First-principles data

Crystal; Space group; System; Functional; Remark; Result
ordered SiSe1.5S0.5; C2; -; GLLB-SC; -; effective mass of electrons 0.58 m_0
ordered GaP0.2As0.4Sb0.4(11-20) slab; R3m; slab thickness = 4.1 Å; DFT-PBEsol; -; computed band-gap energy 1.32 eV
PuNi3-type ThFe3; -; hafnium incorporated on the thorium sublattice (16-fold site), dopant: Hf, 16.7%; DFT-r2SCAN; -; "density of states within about 0.4 eV of the Fermi energy 0.832 states/eV per atom; spin polarisation in the vicinity of the Fermi level -39.61 %; total spin moment ms of the cell 38.84 μB; maximum site-projected spin moment 2.753 μB"
rock-salt hafnium carbide; -; germanium incorporated on the carbon sublattice, 1 out of 16; DFT-PBEsol; -; ΔE_sub 3.16 eV
titanium orthosilicate(110) slab; I41md; slab thickness = 6.6 Å; revPBE; doubtful: it includes the strain energy of another functional's geometry; surface energy σ 0.54 J/m^2
CaCdMo2O8; I-4; niobium incorporated on the molybdenum sublattice (site 2 of 2), 1 out of 4; DFT-PBEsol; -; "unit-cell parameter a 5.216 Å; c-axis lattice parameter 11.06 Å; mean distance between the dopant and its 4 nearest neighbours 1.868 Å; relative change in volume per atom -0.041 %"
hexagonal antiperovskite LiBa3N; -; -; DFT-PBEsol; -; density of states within about 0.4 eV of the Fermi energy 0.803 states/eV per atom
ordered PbS0.5Se0.5; Pmn21; -; DFT-PBEsol; -; "unit-cell parameter a 4.237 Å; unit-cell parameter b 12.01 Å; c-axis lattice parameter 4.241 Å; theoretical density 8.082 g/cc; average nearest-neighbour interatomic distance 2.947 Å; shortest interatomic distance 2.917 Å"